Q: What does PET-OMat-S (machine-learned potential) give for the neutral point defect V(N) (site 3 of 6) in In2Ga3AlN6 (#156) (48-atom simulation cell, with respect to the elemental phases)?
A: The formation enthalpy is 2.17 eV.

Task: estimate the optB86b-vdW result for scheelite-type BaWO4 (I41/a) (remark: doubtful: it includes the strain energy of another functional's geometry).
Answer: formation enthalpy -2.82 eV per atom
As measured, BaWO4 (I41/a) has a formation enthalpy of -407 kcal/mol (298 K).

Q: What does GGA-PBE give for a neutral Ge vacancy in MgZnGeO4 (I212121) (28-atom cell)?
A: The mean outward relaxation of the nearest neighbours around the defect is 0.178 Å and the maximum host-atom displacement Δr_max is 0.414 Å.

Q: What does GGA-PBE give for a (010)-oriented film of Ga2AlP3 (t_film ≈ 12 Å, surface ∥ parent {110}_cubic, outermost P → As)?
A: The mean NN distance is 2.375 Å, the z_max − z_min of the atomic positions is 10.42 Å and the substituent–host nearest-neighbor distance in the film is 2.419 Å.

Q: What does PET-MAD-S 1.6 (machine-learned potential) give for the neutral point defect V(C) (site 1 of 2) in tantalum carbide (#186) (C-rich case, periodic cell with 32 atoms)?
A: The formation enthalpy is 1.95 eV.

Task: estimate the PBE+D3(BJ) result for a 2D slab of TiPt2S2Se4 (#8) (1 ML) (remark: doubtful).
Answer: E_vac − E_VBM 5.44 eV

Q: What does GGA-PBEsol give for PtCoOSe(11-20) (#160) (9.2-Å-thick slab)?
A: The mean NN distance is 1.999 Å, the vertical distance between the film's topmost and bottommost nuclei is 8.287 Å and the shortest interatomic contact is 1.776 Å.

Task: estimate the GGA-PBE result for ordered W0.5Mo0.5Si2(100) (#12) (11.8-Å-thick slab).
Answer: surface energy 2.41 J/m2

Q: What does GGA-PBE give for W3Fe3Ge2 (#47)?
A: The theoretical density is 12.83 g/cm^3, the mean NN distance is 2.618 Å, the unit-cell edge length a is 3.339 Å, the length of lattice vector b is 4.098 Å, the lattice parameter c is 8.179 Å and the mean nearest-neighbour (NN) distance of tungsten for a coordination number of 12 is 2.732 Å.

Q: What does r2SCAN+D3(BJ) give for a 2D slab of ordered WS0.5Se1.5 (#26) (2L)?
A: The orientationally averaged effective hole mass (harmonic average) is 1.133 m0.

Task: estimate the GGA-PBE result for Fe3NiSb7As (#6).
Answer: theoretical density 7.960 g/cm^3, mean NN distance 2.522 Å, unit-cell edge length a 5.686 Å, length of lattice vector b 3.287 Å, lattice parameter c 12.88 Å and β (conventional cell) 90.73 °

Q: What does PBE+D3(BJ) give for Te3SeO12 (#2) (remark: doubtful: it includes the strain energy of another functional's geometry)?
A: The ΔE_mix vs. Pnma TeO3 and Pnma SeO3 is 11.13 meV atom⁻¹.

Task: estimate the GGA-PBE result for the point defect Sn(Sc) in ScZnInO4 (#160) (site fraction 1/4).
Answer: calculated largest eigenvalue gap in the neighborhood of the Fermi level 1.328 eV and calculated energy of the lowest unoccupied state relative to the highest occupied state 0.000 eV

Task: estimate the GGA-PBE result for IrPd2NiGe2 (P-4m2).
Answer: DOS within ~0.2 eV of E_F 0.384 states/eV per atom

Q: What does HSE06 give for CdHgZn3S5(11-20) (#160) (5.9-Å-thick slab)?
A: The calculated E_g^dir is 2.823 eV.

Task: estimate the GGA-PBEsol result for NbW2Mo(010) (#35) (9.0-Å-thick slab).
Answer: work function 4.70 eV

Q: What does MS2 give for a 2D slab of ReSTe (#186) (1 ML) (remark: doubtful)?
A: The work function is 3.87 eV.

Task: estimate the GGA-PBE result for zinc sulfide (#8).
Answer: unit-cell edge length a 6.664 Å, length of lattice vector b 11.54 Å and lattice parameter c 15.89 Å

Q: What does PET-MAD-S 1.6 (machine-learned potential) give for the point defect Zr(Ti) in rock-salt titanium nitride (site fraction 1/16)?
A: The ΔE_sub is 0.49 eV.

Task: estimate the GGA-PBE result for a neutral C interstitial in Hf2TiWSi8 (C222) (24-atom cell).
Answer: DOS within ~0.4 eV of E_F 0.317 states/eV per atom

Q: What does PET-OMat-S (machine-learned potential) give for a vanadium-for-Zr substitution in ZrWSe2Te2 (#156) (site fraction 1/4) (remark: doubtful: it includes the strain energy of another functional's geometry)?
A: The ΔE_sub is 1.19 eV.

Q: What does LDA give for the point defect N(O) (3-fold site) in ferroelectric orthorhombic zirconia (6.25% N substitution)?
A: The net μ_spin per cell is 1 μ_B and the highest spin magnetic moment among all atomic sites is 0.566 μ_B.

Task: estimate the rev-vdW-DF2 result for TiCrCl6 (#5).
Answer: mean layer spacing 5.758 Å

Q: What does r2SCAN+D3(BJ) give for InGaAl2As2Sb2 (#42) (remark: doubtful: it includes the strain energy of another functional's geometry)?
A: The ΔE_mix vs. Pmm2 GaAlAsSb and Pmm2 InAlAsSb is -0.836 meV atom⁻¹.

Q: What does HSE06@PBE give for Zn3SSe2(11-20) (#156) (8.0-Å-thick slab)?
A: The E_vac − E_VBM is 6.56 eV.

Q: What does LDA give for α-alumina(0001) (4.3-Å-thick slab)?
A: The CBM depth below vacuum is 2.46 eV.
In the lab, Al2O3 (phase not stated) shows an electron affinity of 1.92 eV.

Q: What does GGA-PBEsol give for MoGeSi(110) (#107) (9.2-Å-thick slab)?
A: The DOS within ~0.2 eV of E_F is 0.549 states/eV per atom.

Q: What does PET-OMAD-S+D3(BJ) (machine-learned potential) give for a 2D slab of hafnium pentatelluride (#63) (1 ML)?
A: The cleaving energy is 0.61 J/m2.

Task: estimate the r²SCAN result for the (001) surface of YbTe (Fm-3m) (12.5 Å film).
Answer: mean NN distance 3.097 Å, vertical distance between the film's topmost and bottommost nuclei 9.645 Å and shortest interatomic contact 3.051 Å

Task: estimate the GGA-PBEsol result for PtAgCu2(110) (#25) (6.6-Å-thick slab) (remark: doubtful).
Answer: work function 4.99 eV

Q: What does HSE06 give for MgIn2TiN4 (#187)?
A: The calculated band-gap energy is 1.30 eV.

Q: What does GGA-PBE give for a (110)-oriented film of boron phosphide (about 11 Å thick, with arsenic in place of the outermost phosphorus)?
A: The E_vac − E_VBM is 5.23 eV.